Simulation summary

Formula	Space group	Case	Functional	Remark	Result
substrate-free Hf<sub>0.5</sub>Zr<sub>0.5</sub>O<sub>2</sub> film 6 cation layers thick, cut parallel to the (001) plane of the monoclinic P21/c crystal	-	2×1 cell with Hf and Zr in alternating planes, unpassivated surfaces, 2 Sm replacing Hf and 1 O vacancy per 53-Å² cell, dopants in the outer cation layer at the side with the lower vacuum level before doping	r2SCAN on r2SCAN+rVV10 geometries	the same calculation in r2SCAN+rVV10 missed its lab check; includes a rearrangement of a face with the dopants in the middle	segregation energy from the film center, negative if favorable -0.795 eV per Sm
rutile GeO2	P42/mnm	Mo on Ge's site, net spin 0 μB at charge +2 and 1 μB at charge +1	HSE06	-	(1+/2+) level relative to the valence band maximum 0.71 eV; (1+/2+) level's depth below the conduction band minimum 3.06 eV